Q: What does rev-vdW-DF2 give for Sc2Ge2Te5 in P-3m1, #164?
A: The m_h* (harmonic average over directions) is 0.647 m0.

Q: What does PBE+SOC give for MgCdTe2 in P3m1 (-1.5% biaxial strain in the (0001) plane)?
A: The m_h* (harmonic average over directions) is 0.249 m0.

Q: What does RPBE give for rock-salt BaSe in Fm-3m (+3.6% uniaxial strain along [111])?
A: The m_h* (harmonic average over directions) is 0.506 m0.

Task: estimate the DFT-r2SCAN result for orthorhombic perovskite barium lead oxide (under uniaxial strain of -1.5% in the [100] direction) (remark: doubtful: the gap is so narrow that the bands may be inverted).
Answer: m_h* (harmonic average over directions) 0.648 m0

Q: What does GLLB-SC give for PbSb2O6-type SrSb2O6 in P-31m (remark: doubtful)?
A: The m_h* (harmonic average over directions) is 5.107 m0.

Q: What does DFT-r2SCAN give for Cd2SSe in Cm?
A: The m_h* (harmonic average over directions) is 0.366 m0.

Q: What does PBE+U give for Ti2YKO6 in I-42m, #121?
A: The m_h* (harmonic average over directions) is 1.130 m0.

Q: What does PBEsol+D3(BJ) give for AlCdS2Cl in P2/m, #10 (external pressure of 1.5 GPa)?
A: The m_h* (harmonic average over directions) is 0.888 m0.

Task: estimate the DFT-r2SCAN result for In2GaAlO6 in P-6m2 (-2.25% biaxial strain in the (0001) plane, other dimensions held) (remark: doubtful).
Answer: m_h* (harmonic average over directions) 2.117 m0

Q: What does DFT-r2SCAN give for MgTe (magnesium telluride) in P6_3mc, #186 (external pressure of 3 GPa)?
A: The m_h* (harmonic average over directions) is 0.513 m0.

Q: What does GLLB-SC give for ZrPb2GeN4 in Cm, #8 (-3% isotropic strain within the (100) plane)?
A: The m_h* (harmonic average over directions) is 0.769 m0.

Q: What does DFT (LDA) give for Mg2BaP2 in P-3m1, #164 (+0.75% isotropic strain within the (0001) plane)?
A: The m_h* (harmonic average over directions) is 0.329 m0.

Task: estimate the optB88-vdW result for trigonal GST225 (under uniaxial strain of -2% in the [11-20] direction).
Answer: m_h* (harmonic average over directions) 0.087 m0, E_strain 2.393 meV/atom and uniaxial stress (tension positive) -1.188 GPa

Q: What does DFT-PBEsol give for TiO2 (titanium(IV) oxide) in P2_1/c, #14 (in the unit cell of HfO2) (remark: doubtful: a control may not isolate what it is meant to, or may not be quite as described)?
A: The m_h* (harmonic average over directions) is 1.885 m0.
Experimentally, unstrained TiO2 (anatase, I41/amd) has a hole mass of 0.8 m_e.

Task: estimate the DFT (LDA) result for Ti4CaSrPb2O12 in I4/mmm, #139 (remark: doubtful).
Answer: m_h* (harmonic average over directions) 1.269 m0

Q: What does DFT-r2SCAN give for ZrSn3S8 in R-3m (-0.75% biaxial strain in the (0001) plane)?
A: The m_h* (harmonic average over directions) is 0.877 m0, the E_strain is 0.882 meV/atom and the half-trace of the in-plane stress tensor (compression negative) is -0.795 GPa.

Q: What does DFT-PBEsol give for AlBi2ScO6 in R3, #146 (remark: doubtful)?
A: The m_h* (harmonic average over directions) is 1.882 m0.

Task: estimate the DFT-r2SCAN result for BaWO4 (barium tungsten oxide) in I4_1/a, #88 (external pressure of 6 GPa) (remark: doubtful).
Answer: m_h* (harmonic average over directions) 2.684 m0

Task: estimate the DFT-r2SCAN result for a 2D sheet of Ge2S3Se.
Answer: m_h* (harmonic average over directions) 0.355 m0

Q: What does DFT-PBE give for SnSrLi2S4 in I-42m, #121 (under uniaxial strain of +1.2% in the [100] direction)?
A: The m_h* (harmonic average over directions) is 0.873 m0, the E_strain is 0.580 meV/atom and the uniaxial stress (tension positive) is 0.694 GPa.

Task: estimate the DFT-PBE result for MgPbCs2Br6 in P4/mmm, #123.
Answer: m_h* (harmonic average over directions) 0.205 m0

Q: What does DFT-PBEsol give for Ba2ZrSnO6 in P4/mmm (remark: doubtful)?
A: The m_h* (harmonic average over directions) is 1.095 m0.

Q: What does DFT-r2SCAN give for tetragonal perovskite lead titanium oxide?
A: The m_h* (harmonic average over directions) is 0.536 m0.

Task: estimate the DFT-PBEsol result for TiSiO4 (titanium orthosilicate) in Cmmm, #65 (in the unit cell of SnSiO4).
Answer: m_h* (harmonic average over directions) 1.675 m0

Task: estimate the r2SCAN+D3(BJ) result for trigonal lithium metaniobate.
Answer: m_h* (harmonic average over directions) 1.937 m0

Task: estimate the DFT-PBEsol result for orthorhombic silver(I) sulfate (remark: doubtful).
Answer: m_h* (harmonic average over directions) 1.171 m0

Q: What does DFT (LDA) give for Ta2ScYO8 in P2, #3 (uniaxially strained by +1.5% along [100], zero transverse strain) (remark: doubtful)?
A: The m_h* (harmonic average over directions) is 1.944 m0 and the E_strain is 2.126 meV/atom.

Q: What does DFT (LDA) give for GaInCu2O4 in P-3m1, #164 (remark: doubtful)?
A: The m_h* (harmonic average over directions) is 3.001 m0.

Q: What does WC give for WPbLi2O6 in P4/m, #83 (remark: doubtful: the gap is so narrow that the bands may be inverted)?
A: The m_h* (harmonic average over directions) is 1.780 m0.

Q: What does PBE+D3(BJ) give for GeMoN2F4 in Amm2 (remark: doubtful)?
A: The m_h* (harmonic average over directions) is 3.143 m0.

Q: What does DFT-PBE give for CdPbSSe in R3m?
A: The m_h* (harmonic average over directions) is 0.592 m0.

Task: estimate the DFT-PBEsol result for CaPbF4 in R-3m, #166.
Answer: m_h* (harmonic average over directions) 4.652 m0, modulus of rigidity (Hill average) 28.27 GPa, Hill-averaged Young's modulus 75.91 GPa, stiffness matrix element C11 110.0 GPa and stiffness matrix element C12 62.73 GPa